DFT results

Crystal	Symmetry	System	Method	Result
CdZn6O7	R3m	-	DFT (r2SCAN)	lattice parameter a 3.253 angstrom; unit-cell parameter c 56.60 angstrom; crystallographic density Dx 5.922 g cm⁻³; nearest-neighbor distance averaged over all atoms 1.975 angstrom
ordered In0.2Ga0.8P0.4As0.6	R3m	at 1 GPa	hybrid DFT (HSE06)	lattice parameter a 4.000 angstrom; unit-cell parameter c 49.07 angstrom; crystallographic density Dx 4.986 g cm⁻³; nearest-neighbor distance averaged over all atoms 2.413 angstrom; minimum first-shell distance around P 2.350 angstrom; longest P–X distance (X = first-shell neighbor) 2.493 angstrom
YScCu2Ga2	P-3m1	-	DFT (r2SCAN)	lattice parameter a 4.258 angstrom; unit-cell parameter c 6.790 angstrom; crystallographic density Dx 6.235 g cm⁻³; nearest-neighbor distance averaged over all atoms 2.632 angstrom
CsHg2	Imma	-	DFT (r2SCAN)	lattice parameter a 5.636 angstrom; lattice parameter b 8.740 angstrom; unit-cell parameter c 9.334 angstrom; crystallographic density Dx 7.716 g cm⁻³; nearest-neighbor distance averaged over all atoms 3.352 angstrom